1. BaFe2H6, (10-11) film, about 9 Å thick (on the ordered crystal's own axes), with Cl for the outermost H: DFT-HSE06 (remark: doubtful: the cells may differ in a second way, such as a distortion that only some of them made, so their differences needn't come from the stated change) total magnetic moment per atom 0.59 μ_B/atom
2. CoAg2Cu (space group R3m), (11-20) surface, 5.4 Å film: DFT-r2SCAN total magnetic moment per atom 0.50 μ_B/atom
3. (110) FeAuZn surface (space group P4/nmm), thickness t = 8.3 Å: DFT-PBEsol total magnetic moment per atom 0.74 μ_B/atom
4. (100) La₃Fe₂B₂N₃ surface (space group I4/mmm), thickness t = 5.5 Å: r2SCAN+rVV10 total magnetic moment per atom 0.43 μ_B/atom
5. elpasolite Rb₂NaCrF₆: r2SCAN+rVV10 total magnetic moment per atom 0.30 μ_B/atom
6. Hf2Te, (100) film, about 8 Å thick, with Ti for the outermost Hf: DFT-PBEsol total magnetic moment per atom 0.11 μ_B/atom
7. ErPt (space group Pnma): WC total magnetic moment per atom 1.26 μ_B/atom
8. FeGe2, (100) film, about 9 Å thick, with Si for the outermost Ge: DFT-HSE06 total magnetic moment per atom 0.70 μ_B/atom